Calculated properties

With PBEsol+D3(BJ), we obtain for the point defect Zn_Ga (site 2 of 4) in Ga₄InSb₅ [Cm] (site fraction 1/12) (remark: doubtful: it includes the strain energy of another functional's geometry) a substitution energy of 0.61 eV.

Calculations on the point defect B_Si (site 2 of 2) in ZrHfSi₂O₈ [I4̄m2] (site fraction 1/8) with SevenNet-0 (machine-learned potential) yield a substitution energy of 3.31 eV.

Calculations on the point defect Li_Cu in θ-Ga₂Cu [P4/mmm] (site fraction 1/8) with DFT (LDA) yield a substitution energy of -0.29 eV.

Calculations on the point defect Br_S in a sheet of tungsten disulfide (site fraction 1/24) with DFT-r2SCAN (remark: doubtful) yield a substitution energy of 2.12 eV.

With DFT (LDA), we obtain for Ge substituting for P (next to 4 In) in AlIn2Ga2P5 [I-4m2] (1 in 25) (remark: doubtful: it includes the strain energy of another functional's geometry) a substitution energy of 1.58 eV.

Calculations on the point defect Y_La in LaRbS₂ [R3̄m] (site fraction 1/7) with AM05 (remark: doubtful: it includes the strain energy of another functional's geometry) yield a substitution energy of 0.16 eV.

With PET-OMat-S (machine-learned potential), we obtain for the point defect Zr_Y in Ga₅CoY [P4/mmm] (site fraction 1/4) a substitution energy of 0.13 eV.

Calculations on the point defect S_N (site 1 of 2) in InSc₂N₃ [Immm] (biaxial ε∥ = +2.4% in (001) ({110} in cubic indices), 1/15 substitution) with MACE-MPA-0 (machine-learned potential) yield a substitution energy of 0.74 eV.

Calculations on the point defect Zn_Cd in cadmium thioaluminate [I4₁/amd] (site fraction 1/4) with PET-OMat-S (machine-learned potential) yield a substitution energy of -0.37 eV.

Calculations on the point defect Se_N (next to 6 Sc) in AlSc₅N₆ [C2/m] (site fraction 1/12) with PBE+D2 (remark: doubtful: it includes the strain energy of another functional's geometry) yield a substitution energy of 3.52 eV.

Calculations on Cu substituting for Ni in CoNiSi4 [R-3m] (1 in 4) with DFT-PBEsol yield a substitution energy of 1.81 eV.

Calculations on In substituting for Al (next to 3 As and 1 P) in Al2PAs [P3m1] (1 in 18) with DFT-PBEsol yield a substitution energy of 0.70 eV.